With PBEsol, we obtain for orthorhombic HfZr2TiN4 (Pmm2) a N(E) within ~0.2 eV of E_F of 0.357 states/eV per atom, a modulus of rigidity (Hill average) of 169.2 GPa, an isotropic Young's modulus in the Voigt–Reuss–Hill (VRH) scheme of 421.2 GPa, a polycrystalline Poisson's ratio ν (Hill average) of 0.244, a v_L (polycrystal) of 7.600 km s⁻¹ and a transverse wave speed c_T in a polycrystalline solid of 4.420 km s⁻¹.
With r2SCAN, we obtain for rhombohedral PbRhF6 (R-3) a ΔE_f of -2.05 eV/atom.
Calculations on CaAg5 (F-43m) with r2SCAN yield an atomic volume of 19.9 A^3/atom.
Calculations on tetragonal AlB2N3 (P-4m2) (at 4.5 GPa) with PBEsol (remark: without LO-TO splitting) yield a highest phonon wavenumber at q = 0 (without LO–TO splitting) of 1166 cm^-1.
Calculations on rhombohedral ordered Ba2Si0.5Ge0.5 (R-3m) with HSE06 yield a calculated bandgap of 0.39 eV.
Calculations on MgCu5 (P-62m) with SevenNet-l3i5 (machine-learned potential) yield a ΔE_f of -0.03 eV/atom.
With r2SCAN, we obtain for tetragonal Zn2OS (I-42d) (-3.6% biaxial strain in the (100) plane, other dimensions held) a calculated E_g^dir of 1.948 eV.
With optB86b-vdW, we obtain for Ti2Sn2TeS3Se4 (P1) (remark: doubtful: it includes the strain energy of another functional's geometry) a ΔE_f of -0.59 eV/atom.
With r2SCAN+SOC, we obtain for Nb3Mo3RuRh (Pmm2) a N(E) within ~0.2 eV of E_F of 0.976 states/eV per atom.
Calculations on BaLaZnNbO6 (P1) with r2SCAN (remark: doubtful) yield an electron effective mass of 2.17 mₑ.
With PBEsol, we obtain for tetragonal KMgAgTe2 (I-4m2) an atomic volume of 29.7 A^3/atom.
With r2SCAN, we obtain for Zr2MoIn (P4/mmm) a phonon contribution to the basal-plane electrical resistivity at 300 K of 31.06 μΩ·cm, a c-axis electron-phonon resistivity at 300 K of 53.07 μΩ·cm, a total EPC strength λ of 0.544 and an electron mean free path λ (300 K) of 5.446 nm.
Calculations on trigonal ZnIr2Sn2 (P-3m1) (on the lattice of MgIr2Sn2) with PBEsol yield a N(E) within ~0.2 eV of E_F of 0.481 states/eV per atom.
With rev-vdW-DF2, we obtain for TaWCSe2 (P3m1) an atomic volume of 17.0 A^3/atom.
With SOGGA11, we obtain for Co4Ni2Pt3 (C2/m) a ΔE_f of -0.08 eV/atom.
Calculations on cubic SrCd3O4 (Pm-3m) (on the lattice of Cd3HgO4) with PET-MAD-S 1.6 (machine-learned potential) (remark: without LO-TO splitting) yield a highest phonon wavenumber at q = 0 (without LO–TO splitting) of 480 cm^-1.